Calculated properties

## LaCuOSe (space group P4/nmm), (100) surface, 8.0 Å film
PBEsol results
electron affinity: 2.3 eV

## AuAgI2 (space group R3m), (11-20) surface plane, thickness t = 4.6 Å
PBE0@PBE results
electron affinity: 2.7 eV

## tantalum pentoxide (space group Pmmn), (010) surface plane, thickness t = 6.6 Å
revPBE results
electron affinity: 3.5 eV
measured: Ta2O5 (phase not stated): electron affinity 3.2 eV

## alpha-quartz germanium dioxide, (0001) surface plane, thickness t = 9.6 Å
r²SCAN results
electron affinity: 4.8 eV

## CdHgS2 (space group P3m1), (11-20) surface plane, thickness t = 4.2 Å
PBEsol results
electron affinity: 4.0 eV

## WSSe (space group R3m), freestanding sheet, 3 monolayers
LDA results
remark: doubtful
electron affinity: 5.3 eV

## Al2InGaSe4, freestanding sheet
PBEsol results
remark: doubtful
electron affinity: 4.0 eV

## BN (space group P-6m2), sheet, 2 layers
rev-vdW-DF2 results
remark: doubtful: differences from other cells or methods may come from unequal k-meshes, smearings or other settings
electron affinity: 1.7 eV
measured: BN (cubic, F-43m): electron affinity -0.3 eV